Computed values

Q: What does PBEsol ΔSCF on r2SCAN+rVV10 geometries give for a surface Ta atom (bonded to 5 N, and to S of the adsorbate; 0.1 Å below the adsorbate-free surface's top heavy atom) beside reacted SF4 (split into S (on Ta) and 4 × F (on Ta)) on TaN(100) (cubic, clean, distorted) (coverage = 0.65/nm2) (remark: its lab check passed, but had no case like this; the thin slab distorts; the surface is metastable, as it has a lower form; the slab is probably too thin, so it may be 0.4 eV off; its calibration, in a metal, may not carry over; other products may be lower)?
A: The Ta 4f7/2 BE (vs. EF, one-point calibration to experiment) is 24.17 eV.